| Crystal | Symmetry | System | Theory | Remark | Result |
|---|---|---|---|---|---|
| monoclinic hafnium(IV) oxide | P2_1/c | pair made of a N-for-O substitution and a Sn-for-Hf substitution, charge 0, spin 1/2, on the O site with 3 Hf at a mean 2.08 Å, about C1 symmetry, nucleus: Hf with 6 O at 2.04 to 2.25 Å and 1 N at 2.19 Å, 2.19 Å from the atom with the most spin | hybrid DFT (HSE06) | this charge is never the stable one; the isotropic part lacks core polarization | A_iso(¹⁷⁷Hf) -22.3 MHz; ¹⁷⁷Hf anisotropic hyperfine parameter b (A∥ = a + 2b) -0.77 MHz |
| amorphous In-Ga-Zn oxide (In:Ga:Zn = 10:1:1) | - | In atom (neighbours O at 2.09, 2.15, 2.16 and 2.21 Å; H at 1.74 Å; nearest metal Zn at 3.12 Å; 1.74 Å from the defect) at an O vacancy holding one H (charge -1; as H on metal; the missing O was bonded to 4 In; nearest metals In at 2.0 Å, In at 2.0 Å, In at 2.5 Å, In at 2.5 Å and Zn at 3.4 Å) | r²SCAN ΔSCF | not checked against measurements; a learned potential made the glass; it may ionize in a larger cell; metals trap two of the electrons, and in HSE06 such forms are almost never as stable as charge +1; without the cell's charged background, about 0.2 eV higher per unit of positive charge | XPS chemical shift ΔE_b of the In 3d level relative to its mean in the defect-free film -0.35 eV |
| low-cristobalite SiO2(101) carrying 4.9 single (Q³) SiOH groups per 100 Å² | - | reaction Zn-O-H* + SiCl4 → Zn-O-SiCl3* + HCl (next cycle's ligand exchange; following O-H* + ZnMe2 → O-ZnMe* + CH4 and then O-ZnMe* + H2O → O-Zn(OH)* + CH4; the grafted Zn is bonded to one O and one OH of the surface), simulation cell of area 1.63 nm² | transition-state theory on r²SCAN+rVV10 | this method missed its lab check on barriers; a higher saddle may lie on the way; other bonds change too | log10 of the gas-surface reaction rate per available site (s⁻¹) at a reactant partial pressure of 1 Torr and 100 °C 3.2; log10 of the gas-surface reaction rate per available site (s⁻¹) at a reactant partial pressure of 1 Torr and 200 °C 2.7; log10 of the gas-surface reaction rate per available site (s⁻¹) at a reactant partial pressure of 1 Torr and 300 °C 2.5; log10 of the gas-surface reaction rate per available site (s⁻¹) at a reactant partial pressure of 1 Torr and 400 °C 2.3 |
| a-InZnO (In:Zn = 1:3) | - | In atom (bonded to 4 O; to 5 O without the defect; 2.11 Å from the defect) at an O vacancy with one H 3.0 Å away (charge -1; as H on metal; the missing O was bonded to 1 In and 3 Zn; the metals nearest to the vacant site are Zn at 1.4 Å, Zn at 1.5 Å, In at 2.1 Å, Zn at 2.5 Å and Zn at 3.2 Å) | HSE06 on r²SCAN geometries | such values missed their lab check, which had only other elements; a learned potential made the glass; it may ionize in a larger cell; metals trap two of the electrons, and in HSE06 such forms are almost never as stable as charge +1 | indium-115 quadrupolar coupling C_Q -179 MHz |
| reaction H2* + O* → OH* + H* on Si-terminated Mo3Si(110) precovered with 14.8 Si per nm² | - | A = 1.35 nm² | rev-vdW-DF2 | not checked against measurements; the surface itself rearranges; the layer has a lower arrangement that the search missed | energy of reaction with all species adsorbed separately 0.52 eV |
| Ge(100)-(2×1):H,SH with one of each on every dimer and all SH along the same edge of the row | - | F atom (in F5W; bonded to W; F-W 1.88 Å; one of 4 alike) of the adsorbed product of the step S-H* + WF6 → S-WF5* + HF, 0.78 nm⁻² coverage | r²SCAN+rVV10 | the product may have lower forms | height along the surface normal, measured from the adsorbate-free slab's topmost heavy atom -0.7 angstrom |
| Cu diffusion along the coincidence interface of Ru(0001) with Ti(0001) | - | CSL-type match of 16:13 surface cells, in-plane rotation 13.9°, Ti strain 2.2% and 2.2% | DFT (PBEsol) | the same calculation in r2SCAN missed its lab check; an idealized interface; metastable, as the host can rebuild around the defect | Q along [2-1-10] (formation + migration) 1.65 eV; Q along [01-10] (formation + migration) 1.65 eV; activation energy difference relative to bulk diffusion, along the easiest direction -3.37 eV; difference between grain-boundary and bulk activation energies plus segregation energy (lowest-barrier direction) -3.98 eV |
| reaction Si2H6* → SiH3SiH2* + H* on Si-terminated C54-TiSi2(111) precovered with 3.9 (Cp) per nm² | - | A = 1.82 nm² | RPBE//rev-vdW-DF2 | the layer has a lower arrangement that the search missed; the saddle has no imaginary mode on a rigid slab; getting through the layer probably has a higher barrier; the reactant is unbound in this method, so this means little | activation barrier relative to the adsorbed reactant 1.32 eV |
| single In adatom on a clean WC(0001) slab terminated by W | - | - | r²SCAN+rVV10 | this method missed its lab check on metal adatoms | adatom adsorption energy E_ads (gas-phase atom as zero, negative if bound) -3.014 eV |
| dissociation of adsorbed (CH3)2NNH2 into CH3N(CH2)NH2* and H* on Ru(0001) carrying 0.6 p-cymene per nm² | - | 1.59 nm² cell, cymene: p-cymene | RPBE//rev-vdW-DF2 | any barrier to entering the layer is left out | energy of the activated complex relative to the reactant in the gas phase 0.53 eV |
| zinc-blende GaP | F-43m | interstitial B, charge +1, no free-carrier scattering, 1e20 defects/cm³ | r²SCAN + T-matrix and Boltzmann transport | this method missed its lab check on dopants that give free carriers; the defect's scattering is probably a little low | mean inverse phonon lifetime at 0.5 THz from defect-induced force-constant changes alone 0.097 ns⁻¹; mean inverse phonon lifetime at 1 THz from defect-induced force-constant changes alone 2.6 ns⁻¹; mean inverse phonon lifetime at 1.5 THz from defect-induced force-constant changes alone 89 ns⁻¹; mean inverse phonon lifetime at 2 THz from defect-induced force-constant changes alone 77 ns⁻¹; mean inverse phonon lifetime at 3 THz from defect-induced force-constant changes alone 67 ns⁻¹ |
| reaction Hf(NH2)Cp2Cl2* → Hf(HCl)Cp2(NH)Cl* on Hf/N-terminated HfN(100) | - | - | rev-vdW-DF2 | this method puts whole depositions too far uphill; an adsorbate's ring lies on the surface, and has nearly left its metal | energy of reaction with all species adsorbed separately 1.52 eV |